Relaxed structures from a DFT study of a Si vacancy near the interface of Si2N2O on Si(001)

They can include metastable forms and reference structures, such as a clean host or a free molecule. Learned potentials proposed many of the starting structures, and made any amorphous part.

A periodic cell (H8N50O25Si160, charge -2), relaxed in r2SCAN:
243
Lattice="11.5491 0 0 0 11.5491 0 -0.0578 0.2343 28.0609" pbc="T T T"
O 7.359 7.473 0.099
N 11.322 0.241 0.169
N 3.498 3.332 0.357
Si 9.493 3.925 0.72
Si 6.537 11.491 0.675
Si 1.376 0.335 0.892
Si 5.096 3.699 0.926
Si 5.897 7.626 0.87
Si 1.359 7.763 0.918
Si 9.696 0.104 0.982
Si 10.473 7.808 1.001
Si 2.072 4.025 1.136
Si 1.893 9.81 2.036
Si 5.813 1.811 2.105
Si 9.618 5.871 2.092
Si 5.961 9.646 2.093
Si 9.524 2.068 2.242
Si 5.584 5.708 2.194
Si 9.754 9.681 2.248
Si 1.666 2.087 2.406
Si 1.919 5.975 2.374
Si 3.894 9.759 3.372
Si 3.8 1.915 3.477
Si 7.638 5.809 3.46
Si 7.626 1.99 3.584
Si 11.471 5.772 3.609
Si 7.784 9.622 3.565
Si 0.089 9.75 3.615
Si 11.356 2.042 3.737
Si 3.825 5.925 3.699
Si 3.822 0.048 4.88
Si 3.828 3.868 4.869
Si 7.665 3.924 4.903
Si 7.678 7.712 4.91
Si 11.529 7.769 4.919
Si 3.862 7.902 4.912
Si 7.697 11.586 4.905
Si 11.506 0.077 5.011
Si 11.469 3.938 5.055
Si 5.754 0.07 6.246
Si 1.921 0.072 6.294
Si 1.924 3.883 6.274
Si 5.734 3.906 6.252
Si 9.535 3.923 6.344
Si 1.922 7.789 6.272
Si 5.765 7.817 6.294
Si 9.597 7.752 6.296
Si 9.572 11.596 6.334
Si 5.752 1.986 7.644
Si 1.938 5.823 7.601
Si 5.73 5.834 7.588
Si 1.916 1.988 7.665
Si 9.572 1.985 7.682
Si 9.577 5.837 7.679
Si 1.894 9.703 7.658
Si 5.758 9.748 7.659
Si 9.569 9.679 7.686
Si 3.827 1.995 9.031
Si 7.659 1.989 9.05
Si 11.522 1.987 9.011
Si 0.004 5.795 8.963
Si 3.842 5.809 8.975
Si 7.622 5.819 8.988
Si 3.829 9.736 9.019
Si 11.523 9.691 9.022
Si 7.649 9.742 9.056
Si -0.005 7.713 10.302
Si 3.854 7.751 10.273
Si 7.596 7.753 10.297
Si 3.786 0.102 10.443
Si -0.008 3.902 10.388
Si 3.831 3.917 10.395
Si 7.662 3.917 10.407
Si 11.521 11.629 10.389
Si 7.684 0.106 10.473
Si 9.549 7.704 11.548
Si 1.96 7.743 11.611
Si 5.711 7.73 11.697
Si 1.839 0.126 11.831
Si 5.719 0.124 11.8
Si 1.909 3.897 11.775
Si 5.737 3.886 11.79
Si 9.612 3.895 11.757
Si 9.655 11.644 11.818
Si 9.617 9.556 12.94
Si 1.922 5.885 13.048
Si 9.601 5.887 13.023
Si 1.816 9.618 12.998
Si 5.675 9.669 13.006
Si 5.748 5.826 13.112
Si 9.74 2.033 13.218
Si 5.731 2.018 13.272
Si 1.833 2.061 13.268
Si 7.659 9.526 14.213
Si -0.021 6.438 14.274
Si 11.472 8.964 14.267
Si 3.728 9.673 14.333
Si 7.697 5.81 14.447
Si 7.773 1.943 14.517
Si 3.831 5.818 14.484
Si 3.763 2.003 14.683
Si 0.005 2.244 14.774
Si 7.719 11.368 15.594
Si 0.015 4.518 15.704
Si 3.699 7.797 15.728
Si 7.632 7.753 15.762
Si 7.837 3.915 15.873
Si 3.752 11.452 15.875
Si 3.786 4.021 16.07
Si 11.384 9.844 16.404
Si 5.837 10.7 16.836
Si 5.621 8.165 17.02
Si 9.599 8.36 16.957
Si 1.756 8.006 17.113
Si 5.898 3.687 17.189
Si 9.778 4.513 17.235
Si 9.413 11.02 17.198
Si 1.759 4.729 17.293
Si 1.825 10.985 17.286
O 9.366 0.961 17.986
N 1.666 6.364 18.044
H 10.163 3.397 18.134
N 2.264 9.447 18.134
N 8.904 9.59 18.147
N 6.09 2.192 18.222
O 1.445 3.529 18.421
Si 9.8 6.63 18.438
O 5.325 7.277 18.424
N 1.892 0.647 18.59
N 6.298 4.692 18.616
Si 6.144 0.486 18.683
N 8.269 7.116 19.112
Si 1.702 2.221 19.338
Si 8.865 1.429 19.439
Si 5.509 5.991 19.41
Si 6.643 3.251 19.466
Si 8.231 8.807 19.519
N 4.844 11.239 19.602
Si 3.29 0.36 19.682
Si 1.113 6.573 19.694
N 11.017 7.048 19.683
Si 1.746 9.45 19.741
N 7.494 0.469 19.844
N 3.35 2.082 19.899
N 8.251 2.999 19.919
H 7.988 6.568 19.918
N 4.114 5.154 20.005
O 6.764 9.348 20.017
O 0.131 9.64 19.978
N 2.103 7.898 20.424
O 10.109 1.156 20.452
Si 4.113 3.423 20.621
Si 10.85 8.43 20.708
N 2.543 10.669 20.668
O 5.703 3.098 20.809
N 1.348 5.311 20.781
O 6.255 6.494 20.835
Si 5.461 10.028 20.755
N 0.804 2.493 20.904
N 9.223 8.788 20.961
Si 3.002 5.479 21.251
N 4.699 8.605 21.483
Si 7.481 0.341 21.558
Si 10.846 2.076 21.564
Si 8.43 3.264 21.628
O 10.038 3.502 21.765
Si 1.35 3.893 21.758
N 3.069 3.869 21.869
Si 3.06 8.12 21.867
N 6.007 11.157 21.984
H 7.686 4.441 22.059
Si 5.9 7.471 22.106
O -0.026 8.265 22.195
Si 2.429 10.792 22.329
N 8.689 10.985 22.34
N 8.025 1.782 22.461
Si 8.673 9.299 22.486
N 3.036 6.564 22.557
N 7.164 8.475 22.775
O 3.605 11.723 22.846
O 1.065 11.419 22.88
N 2.58 9.265 23.036
Si 5.151 0.331 23.239
N 10.742 1.439 23.2
Si 9.121 0.735 23.386
N 5.175 2.042 23.402
H 6.035 2.57 23.365
N 0.804 4.26 23.421
N 5.377 6.391 23.472
Si 11.094 8.1 23.745
H 6.791 8.792 23.67
Si 0.793 1.104 23.888
O 7.947 6.056 23.858
N 10.537 6.513 23.92
N 9.721 9.138 23.931
N 2.186 2.134 23.962
Si 3.777 5.97 24.006
Si 3.863 2.607 24.294
Si 11.318 5.109 24.399
N 3.491 4.314 24.456
Si 6.528 5.978 24.607
Si 1.88 3.688 24.666
Si 2.177 9.378 24.682
Si 9.215 5.961 24.809
N 5.455 11.36 24.834
N 0.861 8.229 24.871
N 8.524 11.595 24.903
N 9.873 4.37 25.01
H 1.753 10.707 25.007
H 5.251 10.416 25.135
O 6.544 4.483 25.233
Si 9.197 10.059 25.282
N 3.209 6.791 25.423
O 0.546 0.746 25.455
O 6.443 7.127 25.771
O 3.44 9.31 25.778
N 0.674 5.532 25.857
Si 1.507 6.987 25.876
N 4.114 2.068 25.966
Si 5.416 0.983 26.076
O 8.069 9.218 26.124
N 6.855 1.972 26.16
O 8.927 6.713 26.225
N 9.782 1.764 26.34
N 1.625 3.243 26.338
O 10.402 10.511 26.291
Si 8.25 0.998 26.367
Si 9.755 3.46 26.443
Si 10.964 0.5 26.546
Si 6.869 3.64 26.604
Si 7.705 7.722 26.601
Si 3.543 7.943 26.666
Si 2.933 2.433 27.141
Si 0.795 4.43 27.251
N 8.364 3.914 27.364
N 1.981 7.66 27.404
O 5.435 11.67 27.469
O 5.774 4.25 27.584
H 10.02 8.18 27.647
N 10.782 4.009 27.692
O 4.715 8.013 27.742
O 2.4 1.012 27.786
N 8.135 0.293 28.001

A periodic cell (H8N50O25Si160, charge +2), relaxed in HSE06:
243
Lattice="11.5491 0 0 0 11.5491 0 -0.0578 0.2343 28.0609" pbc="T T T"
O 7.306 7.46 0.088
N 11.328 0.228 0.155
N 3.497 3.323 0.366
Si 9.491 3.9 0.729
Si 6.532 11.491 0.653
Si 5.849 7.639 0.849
Si 1.384 0.327 0.883
Si 5.095 3.692 0.932
Si 1.373 7.764 0.915
Si 9.704 0.096 0.974
Si 10.487 7.788 1.017
Si 2.079 4.015 1.151
Si 1.912 9.804 2.045
Si 5.826 1.803 2.108
Si 9.639 5.849 2.105
Si 5.969 9.647 2.089
Si 5.585 5.709 2.186
Si 9.547 2.05 2.252
Si 9.775 9.672 2.25
Si 1.691 2.071 2.415
Si 1.951 5.975 2.376
Si 3.922 9.75 3.388
Si 3.832 1.901 3.491
Si 7.654 5.798 3.455
Si 7.648 1.971 3.587
Si 11.504 5.757 3.61
Si 7.804 9.607 3.559
Si 0.114 9.739 3.619
Si 11.383 2.026 3.747
Si 3.854 5.909 3.718
Si 3.884 3.851 4.894
Si 7.708 3.909 4.903
Si 7.723 7.695 4.91
Si 0.028 7.753 4.918
Si 3.917 7.885 4.933
Si 3.875 11.585 4.9
Si 7.743 11.566 4.906
Si 0.007 0.064 5.02
Si 11.522 3.924 5.061
Si 1.974 0.06 6.306
Si 1.976 3.864 6.288
Si 5.805 3.883 6.284
Si 9.585 3.908 6.346
Si 9.651 7.737 6.294
Si 1.972 7.773 6.279
Si 5.833 7.786 6.321
Si 5.819 11.598 6.264
Si 9.624 11.578 6.337
Si 2.005 5.806 7.611
Si 5.838 5.803 7.64
Si 1.988 1.971 7.683
Si 5.847 1.955 7.677
Si 9.645 1.966 7.686
Si 9.651 5.824 7.681
Si 1.963 9.687 7.663
Si 5.847 9.725 7.676
Si 9.644 9.66 7.688
Si 0.044 1.964 9.024
Si 3.912 1.969 9.043
Si 0.071 5.775 8.974
Si 3.918 5.783 8.979
Si 0.048 9.673 9.027
Si 3.91 9.715 9.012
Si 7.768 1.954 9.095
Si 7.751 5.8 9.058
Si 7.747 9.717 9.079
Si 0.081 7.696 10.309
Si 3.955 7.732 10.259
Si 0.077 3.877 10.399
Si 3.943 3.894 10.403
Si 7.725 7.756 10.362
Si 0.061 11.605 10.404
Si 3.885 11.618 10.443
Si 7.816 3.873 10.472
Si 7.817 11.609 10.522
Si 2.061 7.696 11.582
Si 9.691 7.705 11.633
Si 5.797 7.731 11.701
Si 5.824 0.121 11.794
Si 2.006 3.864 11.753
Si 5.865 3.917 11.791
Si 1.935 11.615 11.828
Si 9.775 3.825 11.872
Si 9.805 11.565 11.906
Si 2.058 5.844 13.01
Si 1.93 9.544 12.989
Si 5.763 9.671 13.002
Si 5.877 5.856 13.136
Si 9.703 5.865 13.065
Si 9.826 9.508 13.12
Si 2.028 2.014 13.231
Si 5.885 2.043 13.22
Si 9.905 1.908 13.368
Si 7.755 9.537 14.199
Si 0.133 6.296 14.256
Si 3.804 9.72 14.333
Si 0.211 8.803 14.449
Si 7.867 2.023 14.546
Si 3.933 5.779 14.466
Si 7.812 5.881 14.507
Si 3.947 2.051 14.613
Si 0.322 2.171 14.882
Si 7.532 11.423 15.486
Si 3.88 7.794 15.652
Si 0.104 4.458 15.767
Si 7.775 7.873 15.812
Si 3.672 11.566 15.8
Si 7.867 3.98 15.913
Si 3.858 4.006 16.061
Si 0.306 9.81 16.637
Si 1.397 0.47 16.718
Si 5.722 10.746 16.881
Si 5.715 8.204 17.074
Si 9.703 8.702 17.063
Si 5.922 3.721 17.22
Si 9.804 4.599 17.213
Si 1.835 4.627 17.298
Si 2.179 7.686 17.267
Si 8.682 11.169 17.454
N 1.477 9.117 17.873
O 9.183 1.065 18.002
N 1.727 6.256 18.056
N 6.059 2.237 18.243
H 10.117 3.626 18.287
Si 9.829 6.756 18.349
N 8.814 9.719 18.286
N 1.737 0.839 18.408
O 5.287 7.279 18.405
O 1.381 3.59 18.476
N 6.28 4.732 18.635
Si 6.057 0.557 18.745
N 8.251 7.193 18.935
Si 1.596 2.294 19.404
Si 5.447 5.998 19.435
Si 3.15 0.369 19.526
Si 8.774 1.524 19.526
Si 6.584 3.296 19.512
H 7.896 6.508 19.593
Si 8.137 8.786 19.602
Si 1.441 9.421 19.615
N 4.729 11.246 19.555
Si 1.062 6.55 19.72
N 10.971 7.013 19.651
N 7.428 0.504 19.86
N 3.25 2.063 19.877
N 8.18 3.066 19.988
N 4.056 5.143 19.987
O 6.676 9.384 19.958
O 11.429 9.618 20.009
N 2.032 7.936 20.296
O 10.066 1.207 20.429
N 2.312 10.678 20.42
Si 4.032 3.388 20.623
O 5.618 3.09 20.805
N 1.301 5.324 20.807
O 6.228 6.54 20.805
Si 10.723 8.342 20.757
Si 5.386 10.046 20.75
N 0.717 2.536 20.927
N 9.09 8.647 21.021
Si 2.965 5.463 21.256
N 4.632 8.609 21.419
Si 7.44 0.316 21.591
Si 10.769 2.094 21.608
Si 8.355 3.269 21.722
O 9.96 3.512 21.814
Si 1.286 3.907 21.815
Si 2.995 8.139 21.783
N 3.005 3.861 21.855
N 5.953 11.157 21.954
Si 5.83 7.475 22.115
Si 2.313 10.812 22.141
H 7.576 4.412 22.174
O 11.455 8.175 22.184
N 8.663 10.951 22.319
N 7.989 1.744 22.472
N 3.013 6.597 22.502
Si 8.594 9.271 22.544
O 3.551 11.731 22.521
N 7.05 8.518 22.788
O 1.015 11.489 22.758
N 2.469 9.305 22.89
Si 5.022 0.35 23.165
N 10.691 1.423 23.208
N 5.085 2.054 23.337
Si 9.091 0.695 23.405
H 5.983 2.51 23.417
N 0.753 4.26 23.446
N 5.332 6.382 23.448
H 6.626 8.894 23.635
O 7.907 6.067 23.844
Si 11.044 8.068 23.759
Si 0.77 1.098 23.872
N 2.154 2.138 23.949
N 9.677 9.117 23.933
Si 3.73 5.985 23.992
N 10.487 6.497 23.956
Si 3.824 2.625 24.3
N 3.44 4.329 24.42
Si 11.275 5.107 24.445
Si 6.49 5.985 24.602
Si 2.136 9.38 24.578
Si 1.843 3.691 24.687
Si 9.155 5.934 24.825
N 0.852 8.215 24.813
N 5.284 11.383 24.761
H 1.719 10.717 24.874
N 8.48 11.563 24.9
N 9.834 4.356 25.026
H 5.087 10.443 25.076
O 6.531 4.497 25.241
Si 9.169 10.039 25.303
O 0.531 0.704 25.423
N 3.177 6.802 25.398
O 6.392 7.15 25.739
O 3.407 9.306 25.657
N 0.667 5.524 25.867
Si 1.486 6.995 25.868
Si 5.39 0.987 26.04
N 4.107 2.101 25.957
N 6.843 1.961 26.11
O 8.05 9.198 26.132
O 8.855 6.68 26.233
N 9.776 1.737 26.307
N 1.614 3.238 26.346
O 10.386 10.498 26.278
Si 8.237 0.99 26.368
Si 10.959 0.481 26.537
Si 9.74 3.43 26.454
Si 6.86 3.625 26.6
Si 7.652 7.71 26.597
Si 3.516 7.983 26.622
Si 2.93 2.438 27.15
Si 0.783 4.419 27.27
N 8.353 3.863 27.38
N 1.961 7.704 27.374
O 5.457 11.66 27.42
O 5.771 4.221 27.588
N 10.772 3.984 27.692
O 4.677 8.066 27.709
H 10.02 8.132 27.664
O 2.403 1.01 27.778
N 8.135 0.3 27.999

A periodic cell (H8N50O25Si160, charge +2), relaxed in HSE06:
243
Lattice="11.5491 0 0 0 11.5491 0 -0.0578 0.2343 28.0609" pbc="T T T"
N 11.336 0.23 0.15
O 7.3 7.446 0.092
N 3.502 3.345 0.353
Si 9.504 3.899 0.725
Si 6.53 11.502 0.653
Si 5.834 7.658 0.826
Si 1.391 0.348 0.878
Si 5.099 3.706 0.931
Si 1.393 7.792 0.886
Si 9.713 0.103 0.978
Si 10.5 7.8 1.01
Si 2.083 4.033 1.14
Si 1.92 9.823 2.044
Si 5.827 1.818 2.113
Si 9.647 5.86 2.1
Si 5.971 9.657 2.089
Si 5.577 5.731 2.179
Si 9.555 2.058 2.26
Si 9.784 9.68 2.256
Si 1.695 2.092 2.414
Si 1.955 5.999 2.36
Si 3.927 9.765 3.395
Si 3.833 1.919 3.499
Si 7.655 5.818 3.451
Si 7.652 1.987 3.595
Si 11.511 5.778 3.608
Si 7.808 9.618 3.565
Si 0.122 9.754 3.626
Si 3.851 5.926 3.717
Si 11.391 2.046 3.756
Si 3.879 0.053 4.909
Si 3.885 3.872 4.902
Si 7.71 3.931 4.911
Si 7.727 7.708 4.923
Si 0.033 7.769 4.931
Si 3.92 7.9 4.941
Si 7.746 11.582 4.917
Si 0.013 0.081 5.029
Si 11.527 3.948 5.07
Si 1.98 0.077 6.318
Si 5.821 0.069 6.279
Si 1.981 3.885 6.302
Si 5.806 3.907 6.297
Si 1.978 7.789 6.294
Si 5.833 7.803 6.336
Si 9.655 7.752 6.314
Si 9.589 3.935 6.364
Si 9.629 11.596 6.352
Si 2.013 5.825 7.632
Si 1.993 1.989 7.696
Si 5.846 1.98 7.694
Si 9.649 1.987 7.703
Si 5.834 5.823 7.667
Si 9.656 5.844 7.719
Si 1.97 9.706 7.678
Si 5.847 9.744 7.693
Si 9.649 9.679 7.708
Si 0.053 1.982 9.042
Si 0.09 5.796 9.009
Si 3.917 5.804 9.019
Si 0.058 9.693 9.046
Si 3.911 9.737 9.037
Si 3.911 1.993 9.066
Si 7.768 1.978 9.115
Si 7.743 5.824 9.093
Si 7.747 9.738 9.098
Si 0.107 7.724 10.34
Si 3.954 7.76 10.298
Si 0.1 3.888 10.43
Si 3.936 3.909 10.445
Si 7.714 7.787 10.398
Si 0.069 11.624 10.426
Si 3.885 0.095 10.469
Si 7.812 3.89 10.506
Si 7.81 11.632 10.543
Si 2.077 7.745 11.649
Si 9.701 7.724 11.635
Si 5.818 0.136 11.829
Si 2.009 3.874 11.827
Si 5.857 3.917 11.833
Si 5.784 7.771 11.757
Si 9.793 3.852 11.888
Si 1.939 11.644 11.864
Si 9.802 11.592 11.914
Si 2.057 5.879 13.062
Si 9.724 5.894 13.079
Si 9.821 9.529 13.108
Si 1.958 9.606 13.068
Si 5.725 9.715 13.082
Si 5.874 5.866 13.157
Si 2.039 2.005 13.32
Si 5.864 2.038 13.275
Si 9.915 1.936 13.378
Si 7.761 9.518 14.198
Si 0.131 6.369 14.307
Si 7.881 2.028 14.547
Si 3.942 5.788 14.503
Si 7.825 5.868 14.499
Si 0.188 8.929 14.485
Si 3.786 9.802 14.5
Si 3.948 2.021 14.733
Si 0.297 2.22 14.937
Si 7.691 11.412 15.474
Si 3.892 7.806 15.685
Si 0.097 4.501 15.78
Si 7.792 7.841 15.801
Si 7.886 3.975 15.911
Si 3.864 4.012 16.1
Si 3.905 11.602 16.125
Si 0.21 9.895 16.711
Si 5.957 10.671 16.9
Si 5.762 8.154 17.079
Si 9.687 8.666 17.071
Si 1.051 0.744 17.222
Si 5.948 3.679 17.208
Si 9.8 4.588 17.23
Si 2.138 7.691 17.228
Si 1.83 4.644 17.31
N 2.761 0.244 17.477
Si 8.717 11.157 17.484
N 1.392 9.095 17.824
N 1.717 6.271 18.037
O 9.187 1.06 18.05
N 6.11 2.167 18.199
H 10.098 3.593 18.291
N 8.826 9.69 18.299
Si 9.823 6.733 18.357
O 5.321 7.226 18.394
O 1.335 3.682 18.526
N 6.276 4.667 18.642
Si 6.152 0.498 18.75
N 8.248 7.164 18.95
Si 3.265 0.279 19.214
Si 1.333 2.281 19.346
Si 5.429 5.936 19.414
Si 6.53 3.221 19.51
Si 1.421 9.415 19.548
N 4.821 11.216 19.544
Si 8.765 1.518 19.571
N 3.038 1.964 19.634
H 7.88 6.48 19.601
N 10.973 7.012 19.643
Si 8.152 8.759 19.611
Si 1.067 6.561 19.697
N 7.46 0.469 19.908
N 4.006 5.09 19.897
N 8.115 3.037 20.048
O 6.698 9.346 19.974
O 11.432 9.615 20.021
N 2.048 7.951 20.237
N 2.256 10.777 20.199
Si 3.874 3.281 20.434
O 10.04 1.212 20.489
O 5.442 2.924 20.682
N 1.292 5.362 20.814
O 6.182 6.472 20.802
Si 10.729 8.33 20.754
Si 5.421 10.03 20.756
N 0.607 2.588 20.928
N 9.1 8.628 21.03
Si 2.976 5.413 21.216
N 4.647 8.594 21.398
Si 7.451 0.281 21.63
Si 10.705 2.12 21.671
N 2.953 3.779 21.749
Si 3.005 8.125 21.72
Si 8.275 3.241 21.778
Si 1.24 3.932 21.784
O 9.87 3.522 21.894
Si 2.303 10.873 21.968
N 5.973 11.111 21.983
Si 5.828 7.444 22.099
H 7.424 4.339 22.216
O 11.463 8.148 22.173
N 8.681 10.925 22.348
O 3.567 0.19 22.389
N 3.052 6.576 22.447
N 7.968 1.707 22.524
Si 8.6 9.243 22.552
O 1.024 11.548 22.64
N 2.436 9.351 22.742
N 7.059 8.478 22.779
Si 5 0.339 23.135
N 10.681 1.413 23.248
N 5.094 2.038 23.32
Si 9.087 0.668 23.441
H 6.002 2.466 23.434
N 0.754 4.261 23.439
N 5.344 6.37 23.447
H 6.633 8.833 23.634
Si 11.053 8.054 23.744
Si 0.781 1.069 23.849
O 7.917 6.039 23.849
N 2.169 2.107 23.94
N 9.684 9.094 23.942
Si 3.739 5.974 23.965
N 10.492 6.49 23.958
Si 3.841 2.615 24.279
N 3.439 4.313 24.35
Si 11.289 5.11 24.459
Si 2.156 9.394 24.452
Si 1.854 3.66 24.645
Si 6.497 5.967 24.602
N 0.894 8.221 24.747
N 5.228 11.388 24.745
Si 9.165 5.919 24.831
H 1.768 10.738 24.761
N 8.474 11.532 24.926
N 9.854 4.346 25.033
H 5.045 10.444 25.06
O 6.529 4.479 25.241
Si 9.176 10.012 25.316
O 0.543 0.662 25.403
N 3.186 6.777 25.383
O 3.432 9.284 25.528
O 6.4 7.13 25.739
Si 1.5 7.018 25.846
N 4.12 2.124 25.948
N 0.646 5.571 25.887
Si 5.386 0.986 26.027
N 6.85 1.948 26.104
O 8.058 9.175 26.144
O 8.859 6.658 26.242
N 9.786 1.718 26.298
N 1.622 3.268 26.317
O 10.398 10.476 26.285
Si 8.242 0.977 26.378
Si 10.972 0.462 26.528
Si 9.756 3.411 26.454
Si 6.87 3.611 26.599
Si 7.656 7.688 26.604
Si 3.534 8.005 26.563
Si 2.936 2.464 27.134
Si 0.788 4.439 27.256
N 1.981 7.76 27.335
N 8.366 3.843 27.377
O 5.461 11.662 27.411
O 5.792 4.218 27.595
N 10.788 3.967 27.693
O 4.69 8.115 27.658
H 10.014 8.147 27.663
O 2.401 1.041 27.766
N 8.139 0.305 28.011

A periodic cell (H8N50O25Si160, charge +1, net moment 1 μB), relaxed in HSE06:
243
Lattice="11.5491 0 0 0 11.5491 0 -0.0578 0.2343 28.0609" pbc="T T T"
O 7.3 7.463 0.083
N 11.326 0.228 0.157
N 3.496 3.329 0.364
Si 6.529 11.497 0.65
Si 9.492 3.903 0.729
Si 5.843 7.643 0.841
Si 1.382 0.334 0.883
Si 5.093 3.696 0.936
Si 1.372 7.769 0.909
Si 9.701 0.1 0.974
Si 10.485 7.792 1.017
Si 2.077 4.02 1.147
Si 1.909 9.81 2.045
Si 5.822 1.806 2.111
Si 9.636 5.854 2.107
Si 5.964 9.652 2.086
Si 5.579 5.716 2.186
Si 9.544 2.054 2.255
Si 9.771 9.677 2.252
Si 1.688 2.078 2.415
Si 1.947 5.98 2.374
Si 3.918 9.756 3.391
Si 3.827 1.906 3.496
Si 7.649 5.805 3.457
Si 7.643 1.978 3.592
Si 11.501 5.764 3.611
Si 7.797 9.613 3.561
Si 0.11 9.745 3.621
Si 3.848 5.915 3.719
Si 11.381 2.033 3.75
Si 3.869 0.041 4.906
Si 3.877 3.858 4.898
Si 7.699 3.917 4.909
Si 7.717 7.702 4.914
Si 0.024 7.759 4.922
Si 3.912 7.891 4.937
Si 7.735 11.573 4.912
Si 0.001 0.069 5.024
Si 11.517 3.932 5.065
Si 1.967 0.063 6.311
Si 5.811 0.057 6.274
Si 1.971 3.87 6.295
Si 5.795 3.893 6.292
Si 9.646 7.745 6.298
Si 1.967 7.777 6.285
Si 5.827 7.795 6.327
Si 9.617 11.586 6.343
Si 9.579 3.917 6.35
Si 2.002 5.812 7.621
Si 1.977 1.975 7.687
Si 5.835 1.967 7.688
Si 9.636 1.975 7.692
Si 5.826 5.815 7.651
Si 9.646 5.833 7.687
Si 1.957 9.691 7.671
Si 5.838 9.73 7.687
Si 9.636 9.667 7.694
Si 0.034 1.971 9.031
Si 0.067 5.782 8.98
Si 3.911 5.798 9.001
Si 0.04 9.679 9.035
Si 3.9 9.72 9.025
Si 3.896 1.977 9.051
Si 7.759 1.966 9.105
Si 7.743 5.808 9.062
Si 7.74 9.724 9.088
Si 0.071 7.702 10.317
Si 3.935 7.747 10.292
Si 0.074 3.886 10.406
Si 3.934 3.9 10.415
Si 7.711 7.76 10.369
Si 0.049 11.61 10.411
Si 7.814 3.887 10.484
Si 3.877 11.626 10.452
Si 7.808 11.619 10.528
Si 2.032 7.73 11.62
Si 9.678 7.701 11.632
Si 5.79 7.737 11.721
Si 5.816 0.12 11.803
Si 1.997 3.896 11.769
Si 5.859 3.9 11.799
Si 1.925 11.635 11.834
Si 9.78 3.834 11.886
Si 9.792 11.572 11.913
Si 2.019 5.875 13.046
Si 1.879 9.585 13.029
Si 5.75 9.679 13.024
Si 5.841 5.837 13.13
Si 9.69 5.873 13.084
Si 9.771 9.504 13.111
Si 2.046 2.038 13.229
Si 5.919 2.027 13.239
Si 9.922 1.916 13.377
Si 7.73 9.528 14.235
Si 0.099 6.355 14.313
Si 3.781 9.742 14.334
Si 3.906 5.806 14.486
Si 7.77 5.808 14.485
Si 0.116 8.906 14.506
Si 7.899 1.931 14.581
Si 3.972 2.058 14.606
Si 0.353 2.196 14.882
Si 7.776 11.348 15.631
Si 3.802 7.83 15.67
Si 0.087 4.473 15.776
Si 7.655 7.773 15.77
Si 3.787 11.574 15.809
Si 7.87 3.915 15.902
Si 3.858 4.016 16.062
Si 1.511 0.493 16.697
Si 0.135 10.012 16.673
Si 5.843 10.725 16.872
Si 9.576 8.417 16.992
Si 5.66 8.196 17.072
Si 5.926 3.689 17.215
Si 9.792 4.502 17.244
Si 2.025 7.748 17.216
Si 1.829 4.652 17.296
Si 9.392 10.993 17.351
N 1.314 9.167 17.862
O 9.372 0.948 18.045
N 1.688 6.293 18.036
N 6.071 2.201 18.229
H 10.155 3.439 18.207
N 8.886 9.579 18.221
N 1.781 0.86 18.4
Si 9.781 6.627 18.417
O 5.283 7.254 18.403
O 1.408 3.612 18.486
N 6.294 4.696 18.631
Si 6.1 0.509 18.718
N 8.229 7.111 19.028
Si 1.625 2.305 19.4
Si 5.469 5.975 19.419
Si 3.178 0.375 19.521
Si 8.827 1.438 19.495
Si 6.613 3.25 19.492
Si 8.156 8.765 19.56
Si 1.404 9.451 19.606
N 4.745 11.241 19.551
Si 1.055 6.57 19.708
N 10.96 7.018 19.66
H 7.901 6.506 19.773
N 7.451 0.471 19.852
N 3.272 2.066 19.891
N 8.217 3.003 19.945
O 6.689 9.359 19.945
N 4.07 5.129 19.972
O 11.416 9.651 20.071
N 2.021 7.962 20.273
N 2.307 10.695 20.407
O 10.075 1.165 20.484
Si 4.059 3.391 20.622
Si 5.405 10.042 20.727
O 5.646 3.081 20.798
N 1.313 5.335 20.79
O 6.211 6.518 20.815
Si 10.709 8.347 20.759
N 0.731 2.542 20.923
N 9.08 8.657 21.017
Si 2.978 5.467 21.233
N 4.634 8.616 21.409
Si 7.448 0.319 21.575
Si 10.788 2.088 21.613
Si 8.375 3.248 21.671
O 9.975 3.507 21.802
Si 1.296 3.921 21.8
N 3.016 3.871 21.849
Si 2.993 8.15 21.756
N 5.962 11.153 21.945
H 7.599 4.408 22.089
Si 5.823 7.477 22.104
Si 2.312 10.819 22.125
O 11.447 8.157 22.185
N 8.659 10.954 22.332
N 7.989 1.749 22.468
N 3.02 6.606 22.479
Si 8.585 9.273 22.533
O 3.553 11.725 22.528
N 7.046 8.511 22.789
O 1.018 11.496 22.758
N 2.46 9.307 22.872
Si 5.031 0.345 23.151
N 10.697 1.434 23.224
N 5.089 2.05 23.333
Si 9.089 0.704 23.401
H 5.984 2.517 23.372
N 0.761 4.272 23.44
N 5.328 6.387 23.447
H 6.618 8.889 23.632
O 7.904 6.052 23.843
Si 11.036 8.067 23.753
Si 0.772 1.099 23.875
N 2.158 2.139 23.95
N 9.67 9.115 23.93
Si 3.726 5.991 23.975
N 10.482 6.496 23.96
Si 3.83 2.627 24.29
N 3.444 4.333 24.414
Si 11.276 5.108 24.443
Si 6.485 5.987 24.598
Si 2.132 9.379 24.558
Si 1.849 3.693 24.676
Si 9.152 5.929 24.824
N 0.847 8.217 24.806
N 5.29 11.387 24.756
H 1.715 10.713 24.865
N 8.482 11.569 24.904
N 9.838 4.353 25.028
H 5.095 10.446 25.071
O 6.523 4.503 25.249
Si 9.168 10.042 25.296
O 0.54 0.706 25.431
N 3.169 6.802 25.389
O 3.404 9.306 25.641
O 6.391 7.154 25.733
N 0.656 5.535 25.873
Si 1.48 7.001 25.862
Si 5.392 0.991 26.031
N 4.109 2.107 25.953
N 6.846 1.965 26.114
O 8.053 9.202 26.135
O 8.85 6.677 26.232
N 9.778 1.738 26.316
N 1.616 3.249 26.34
O 10.386 10.498 26.275
Si 8.238 0.992 26.367
Si 10.96 0.479 26.536
Si 9.743 3.43 26.455
Si 6.861 3.628 26.601
Si 7.651 7.713 26.592
Si 3.513 7.985 26.608
Si 2.931 2.445 27.143
Si 0.783 4.426 27.265
N 8.356 3.866 27.38
N 1.96 7.71 27.368
O 5.456 11.666 27.416
O 5.777 4.223 27.598
N 10.775 3.983 27.696
O 4.672 8.07 27.7
H 10.014 8.136 27.665
O 2.4 1.021 27.777
N 8.133 0.304 28.001
